First-principles data

With r2SCAN, we obtain for orthorhombic Ba4ZnO [Cmcm, orthorhombic] a ρ of 3.89 g/cc, an energy relative to competing phases of 53 meV atom⁻¹, a cohesive energy of 3.03 eV atom⁻¹ and a total DOS at the Fermi energy of 0.57 per eV per atom. Calculations on triclinic FeVO3 [P-1, triclinic] with r²SCAN+U yield a maximum magnetic moment on an individual atom of 3.34 μB, a saturation magnetisation μ_0M_s of 0.00 T and an energy advantage of parallel spin alignment over the best alternative arrangement of -15 meV per magnetic atom. When FeVO3 (phase not stated) is measured, the saturation moment per atom is 0.03 μB (4.2 K, at 11 kG, weak net moment, vibrating coil magnetometer). Calculations on trigonal Sr4AgTe5 [P3m1, trigonal] with r2SCAN (remark: the magnetic order is undecided) yield a magnetic moment per atom of 0.04 μ_B/atom. With r2SCAN, we obtain for Zr4Co7Sn4 [R3m] a shear elastic modulus of 83 GPa and a Young's modulus of elasticity of 208 GPa. With r²SCAN+rVV10, we obtain for monoclinic BaSrI4(001) surface [P2/m, monoclinic] a VBM depth below vacuum of 7.02 eV. With r2SCAN, we obtain for the (1-20) surface of Ni4Pt7 [P-1] an electron work function of 5.30 eV. With r2SCAN, we obtain for tetragonal Sc2Ge2O7 [I-42d, tetragonal] a mean atomic volume of 10.1 Å3/atom. Calculations on monoclinic Li2GdSiN3 [C2/m, monoclinic] with HSE06 yield a calculated band gap of 3.14 eV. With HSE06, we obtain for monoclinic KSrPtIrO6 [P21/m, monoclinic] a calculated direct gap Eg^dir of 1.53 eV. With r2SCAN, we obtain for the (10-14) surface of ScTaC2 [R-3m] a γ_surf of 1.62 J m-2. Calculations on triclinic Ca2Cu6Pt7AuO24 [P-1, triclinic] with r²SCAN+U (remark: the magnetic order is undecided) yield a maximum magnetic moment on an individual atom of 0.74 μB, a magnitude of the spin polarization at the Fermi level of 84 % and an energy advantage of parallel spin alignment over the best alternative arrangement of -2 meV per magnetic atom. Calculations on monoclinic HfMoCo2Si2 [P21/m, monoclinic] with r²SCAN+rVV10 yield a mean atomic volume of 13.2 Å3/atom.